Calculations on the gas-phase dissociation Si(OMe)3⁻ → Si(OMe)2 + OCH3⁻ with ωB97M-V//ωB97X-D3(BJ) (remark: not checked against measurements) yield a dissociation energy at 0 K of 2.67 eV.

With ωB97M-V//ωB97X-D3(BJ), we obtain for cleavage of free RhCl2(OH)⁺ into RhCl2 and OH with the charge remaining on RhCl2 (remark: not checked against measurements; a ground state's spin is unsure) a dissociation energy at 0 K of 2.49 eV.

Calculations on the gas-phase dissociation MoH(CO)5⁺ → Mo(CO)5⁺ + H with ωB97M-V//ωB97X-D3(BJ) (remark: not checked against measurements) yield a dissociation energy at 0 K of 2.42 eV.

Calculations on the gas-phase dissociation LaCp⁺ → La + Cp⁺ with ωB97M-V//ωB97X-D3(BJ) (remark: not checked against measurements; an atom's spin-orbit lowering may be too small) yield a dissociation energy at 0 K of 7.64 eV.

With ωB97M-V//ωB97X-D3(BJ), we obtain for loss of F⁺ from gas-phase Si(CF<sub>3</sub>)F<sub>2</sub>⁺ leaving neutral Si(CF<sub>3</sub>)F (remark: not checked against measurements) a dissociation energy at 0 K of 13.49 eV.

Calculations on the gas-phase dissociation NiHF⁺ (rearranged) → NiF + H⁺ with ωB97M-V//ωB97X-D3(BJ) (remark: not checked against measurements) yield a dissociation energy at 0 K of 8.28 eV.

With ωB97M-V//ωB97X-D3(BJ), we obtain for the gas-phase dissociation Al(CH2tBu)Cl2⁺ → Al(CH2tBu)Cl + Cl⁺ (remark: not checked against measurements) a dissociation energy at 0 K of 8.98 eV.

With ωB97M-V//ωB97X-D3(BJ), we obtain for bond scission of BaI⁺ in vacuum leading to separated Ba⁺ and I (remark: not checked against measurements; the ion may have a lower form) a dissociation energy at 0 K of 3.37 eV.

With ωB97M-V//ωB97X-D3(BJ), we obtain for cleavage of free FeF<sub>2</sub>(CO)<sub>2</sub>⁺ into FeF<sub>2</sub>(CO) and CO with the charge remaining on FeF<sub>2</sub>(CO) (remark: not checked against measurements; a ground state's spin is unsure) a dissociation energy at 0 K of 1.16 eV.

With ωB97M-V//ωB97X-D3(BJ), we obtain for the gas-phase dissociation SiCl2(NMe3)⁺ → SiCl(NMe3) + Cl⁺ (remark: not checked against measurements) a dissociation energy at 0 K of 10.13 eV.

Calculations on the gas-phase dissociation GaH(NMe2)⁻ → Ga(NMe2) + H⁻ with ωB97M-V//ωB97X-D3(BJ) (remark: not checked against measurements) yield a dissociation energy at 0 K of 1.87 eV.

With ωB97M-V//ωB97X-D3(BJ), we obtain for the gas-phase dissociation InF3(NCMe)⁺ → InF2(NCMe) + F⁺ (NCMe: acetonitrile) (remark: not checked against measurements) a dissociation energy at 0 K of 10.90 eV.

Calculations on loss of Br⁺ from gas-phase SiH<sub>2</sub>BrI⁺ leaving neutral SiH<sub>2</sub>I with ωB97M-V//ωB97X-D3(BJ) (remark: not checked against measurements) yield a dissociation energy at 0 K of 5.90 eV.

With ωB97M-V//ωB97X-D3(BJ), we obtain for the gas-phase dissociation MoCpH(CO)2⁻ → MoCp(CO)2 + H⁻ (remark: not checked against measurements) a dissociation energy at 0 K of 3.73 eV.

With ωB97M-V//ωB97X-D3(BJ), we obtain for loss of Br⁺ from gas-phase IrOBr<sub>3</sub>⁺ leaving neutral IrOBr<sub>2</sub> (remark: not checked against measurements) a dissociation energy at 0 K of 3.62 eV.

Calculations on the gas-phase dissociation AuMe2⁻ → AuMe⁻ + CH3 with ωB97M-V//ωB97X-D3(BJ) (remark: not checked against measurements) yield a dissociation energy at 0 K of 3.24 eV.

Calculations on the gas-phase dissociation SnH3(NHtBu)⁻ → SnH2(NHtBu)⁻ + H with ωB97M-V//ωB97X-D3(BJ) (remark: not checked against measurements; the ion is at best metastable) yield a dissociation energy at 0 K of 0.89 eV.

Calculations on the gas-phase dissociation Ta(NEt2)2⁺ (rearranged) → Ta(NEt2)⁺ (rearranged) + NEt2 with ωB97M-V//ωB97X-D3(BJ) (remark: not checked against measurements; a ground state's spin is unsure; spin-contaminated) yield a dissociation energy at 0 K of 4.87 eV.

With ωB97M-V//ωB97X-D3(BJ), we obtain for the gas-phase dissociation HfCpCl3⁻ → HfCpCl2⁻ + Cl (remark: not checked against measurements; a ground state's spin is unsure) a dissociation energy at 0 K of 5.04 eV.

With ωB97M-V//ωB97X-D3(BJ), we obtain for Br⁻ formation from gas-phase HfBr<sub>4</sub>⁻ by neutral loss of HfBr<sub>3</sub> (remark: not checked against measurements) a dissociation energy at 0 K of 2.58 eV.

Calculations on CF<sub>3</sub> neutral loss (Si(CF<sub>3</sub>)Cl<sub>2</sub>⁻ → SiCl<sub>2</sub>⁻, gas phase) with ωB97M-V//ωB97X-D3(BJ) (remark: not checked against measurements) yield a dissociation energy at 0 K of 3.70 eV.

Calculations on cleavage of free InCl<sub>2</sub>(NiPr<sub>2</sub>)⁺ into InCl<sub>2</sub> and NiPr<sub>2</sub> with the charge remaining on InCl<sub>2</sub> with ωB97M-V//ωB97X-D3(BJ) (remark: not checked against measurements) yield a dissociation energy at 0 K of 2.96 eV.

With ωB97M-V//ωB97X-D3(BJ), we obtain for Cl⁻ formation from gas-phase MnO<sub>2</sub>Cl⁻ by neutral loss of MnO<sub>2</sub> (remark: not checked against measurements; unsure, as CCSD(T) disagrees; the double hybrid and the other functionals disagree; a ground state's spin is unsure) a dissociation energy at 0 K of 3.15 eV.

With ωB97M-V//ωB97X-D3(BJ), we obtain for the gas-phase dissociation AlMe(AsH3)⁺ → AlMe + AsH3⁺ (remark: not checked against measurements) a dissociation energy at 0 K of 2.94 eV.